We ran PBEsol ΔSCF on r2SCAN geometries on the strontium-vacancy pair (SrHf–VO) in monoclinic hafnia (P21/c) (charge -2, on the O site with 3 Hf at 2.04 to 2.14 Å, atom: Sr with 6 O at 2.28 to 2.56 Å, part of the defect) (remark: such values missed their lab check, which had only other elements) and found that its Sr 3d core-level binding energy shift relative to substitutional Sr on the Hf site in charge state -2 is 0.11 eV.
When F on O's site next to Sr on La's site in hexagonal La2O3 (P-3m1) (charge 0, on the O site with 6 La at 2.73 Å, atom: Sr with 6 O at 2.40 to 2.85 Å and 1 F at 2.80 Å, part of the defect) is calculated with HSE06 ΔSCF on r2SCAN geometries (remark: such values missed their lab check, which had only other elements), the Sr 3d core-level binding energy shift relative to substitutional Sr on the La site in charge state -1 is 0.24 eV.
When the strontium-vacancy pair (SrHf–VO) in ordered Hf0.5Zr0.5O2 (Pc) (polar orthorhombic phase, Hf and Zr in alternate (001) planes, charge -2, on the O site with 2 Hf at 2.04 to 2.13 Å and 1 Zr at 2.17 Å, atom: Sr with 7 O at 2.34 to 2.96 Å, part of the defect) is calculated with r2SCAN ΔSCF (remark: such values missed their lab check, which had only other elements), the Sr 3d core-level binding energy shift relative to substitutional Sr on the Hf site in charge state -2 is 0.16 eV, the initial-state Sr 3d binding-energy shift with respect to the Sr_Hf defect with charge -2 is 0.43 eV and the final-state contribution to the Sr 3d core-level shift relative to Sr on the Hf site in charge state -2 is -0.27 eV.